First-principles data

- Na3As-type Na3Sb, biaxially strained by +2% in the (0001) plane: PET-OMat-S (machine-learned potential) strain energy per atom 3.627 meV/atom, average in-plane stress (σxx + σyy)/2 (tensile > 0) 0.920 GPa